DFT results

| crystal | space group | case | method | surface energy [J/m²] |
|---|---|---|---|---|
| CaIr2Si2 | I4/mmm | (103) surface, ending in Ir over Si | r2SCAN | 1.6 |
| ZrSeS2 (101) | P2_1/m | S termination above ZrS, Se and S | r²SCAN+rVV10 | 0.4 |